Calculated properties

| crystal | space group | system | method | remark | result |
|---|---|---|---|---|---|
| CaO$_{8}$Zn$_{7}$ | P3m1 | - | GGA-PBEsol | doubtful | static dielectric constant 9.9 |
| KNaPRb | P6$_{3}$mc | - | SOGGA11 | doubtful: it relaxed to a cell whose proportions differ from the given one's by over 8% | lowest optical phonon at the zone centre (negative if imaginary) -56.31 cm⁻¹ |
| Cu2CdSnSSe3 | Cm | - | r²SCAN | - | mean distance from Cu to its 4 nearest neighbours 2.396 Å |
| Ru2GaAl | Fm-3m | on the lattice of Co2GaAl | PET-OMAD-S (machine-learned potential) | without LO-TO splitting | highest zone-center phonon 426 cm⁻¹ |
| AlGaLi$_{2}$Mg$_{2}$O$_{6}$ | C2 | - | GGA-PBEsol | - | elastic Debye temperature 846.8 K |
| CdNaO$_{4}$P | I$\bar{4}$ | biaxially strained by -3% in the (100) plane | GGA-PBEsol | without LO-TO splitting | highest zone-center phonon 1010 cm⁻¹ |
| AuNiPd$_{4}$ | P4/mmm | - | r²SCAN | - | volume 14.7 Å³ per atom |
| AsGa$_{2}$InP$_{2}$ | P1 | - | GGA-PBEsol | - | formation energy -0.30 eV per atom |
| PdScSn | F$\bar{4}$3m | - | MACE-MPA-0 (machine-learned potential) | - | volume 22.3 Å³ per atom |
| CuInNi$_{2}$ | P4/mmm | - | GGA-PBEsol | - | density of states within about 0.2 eV of the Fermi level 0.355 states/eV per atom; mean Fermi velocity 4.282 10⁵ m/s; shear modulus (Hill average) 71.27 GPa; Young's modulus (Hill average) 187.0 GPa; elastic constant C11 231.6 GPa; elastic constant C12 122.5 GPa |
| Al$_{7}$As$_{2}$Sb$_{5}$ | R3m | +2% axial strain in the [11$\bar{2}$0] direction | HSE | without LO-TO splitting | highest zone-center phonon 368 cm⁻¹ |
| HfLa$_{4}$ | R$\bar{3}$m | 2 GPa | GGA-PBEsol | without LO-TO splitting | highest zone-center phonon 110 cm⁻¹ |